Computed values

compound; symmetry; system; method; remark; result
ordered In0.5Al0.5P; No. 115; substitutional Ge on the Al site; DD-RSH-CAM; "a charge may not be stable; this method missed its lab check on levels"; "zero-phonon energy for hole capture at a centre of charge 0 2.00 eV; lattice relaxation energy for hole capture by the 0 charge state 0.29 eV; avg. phonon energy (h⁺ capture at q = 0) 38 meV; lower-bound estimate of the Huang–Rhys parameter S for hole trapping in charge state 0 7.8; ΔEb (classical, nonradiative hole capture, q = 0) 2.49 eV; PL peak position for radiative hole capture by the 0 charge state 1.71 eV"
ordered Mg0.125Zn0.875Se; No. 216; substitutional Hf on the Mg site, an ordered alloy; r2SCAN with HSE06 band edges + a polaron self-interaction correction; -; "zero-phonon energy for hole capture at a centre of charge +1 1.78 eV; lattice relaxation energy for hole capture by the +1 charge state 0.25 eV; avg. phonon energy (h⁺ capture at q = +1) 25 meV; lower-bound estimate of the Huang–Rhys parameter S for hole trapping in charge state +1 9.7; ΔEb (classical, nonradiative hole capture, q = +1) 2.37 eV; luminescence band width at 300 K for capture of a hole by the defect with charge +1 0.28 eV"
Si2CN4; No. 41; substitutional In on the C site; DD-RSH-CAM; this method missed its lab check on levels; "ZPL energy for electron capture by the 0 charge state 4.72 eV; relaxation energy for electron capture in charge state 0 1.19 eV; photoluminescence peak energy for radiative recombination of a conduction-band electron with the defect in charge state 0 3.52 eV; luminescence band width at 300 K for capture of an electron by the defect with charge 0 0.74 eV"
ordered In0.25Al0.75P; No. 215; substitutional Ni on the In site, an ordered alloy; HSE; this method missed its lab check on levels; "ZPL energy for electron capture by the 0 charge state 1.81 eV; relaxation energy for electron capture in charge state 0 0.23 eV; ⟨ħω⟩ (e⁻ capture, initial q = 0) 40 meV; S (Huang–Rhys, lower bound) for e⁻ capture at q = 0 5.6; classical energy barrier to non-radiative electron capture by the defect in charge state 0 2.78 eV; photoluminescence peak energy for radiative recombination of a conduction-band electron with the defect in charge state 0 1.58 eV"
HfSiO4; I41/amd; Ni on Si's site; DD-RSH-CAM; this method missed its lab check on levels; "zero-phonon energy for hole capture at a centre of charge -2 4.45 eV; lattice relaxation energy for hole capture by the -2 charge state 1.17 eV; avg. phonon energy (h⁺ capture at q = -2) 87 meV; lower-bound estimate of the Huang–Rhys parameter S for hole trapping in charge state -2 13.5; ΔEb (classical, nonradiative hole capture, q = -2) 2.28 eV; PL peak position for radiative hole capture by the -2 charge state 3.27 eV"